First-principles data

V_N carrying 2 extra F atoms near the Al2O3/Al0.25Ga0.75N(0001) heterointerface, d = 1.5 Å into Al0.25Ga0.75N, interface 1: Ga-polar Al0.25Ga0.75N(0001)/Al2O3; DFT (r2SCAN) (remark: one site in one model; shallow levels aren't counted; includes a wider rearrangement of the stack); q(EF = E_VBM), Al0.25Ga0.75N 1 e; stable charge state at the CBM of Al0.25Ga0.75N -1 e
N dangling bond back-bonded to two Si with H added, near the interface of Si3N4 with the polar faces of Al0.25Ga0.75N, 2.8 Å deep in a-Si3N4 beyond interface no. 1 (metal-polar Al0.25Ga0.75N(0001)); hybrid DFT (HSE06) (remark: one site in one model; shallow levels aren't counted; a lower structure may be missing; the carrier is trapped on other atoms nearby); q(EF = E_VBM), Al0.25Ga0.75N 1 e; stable charge state at the CBM of Al0.25Ga0.75N 0.00 e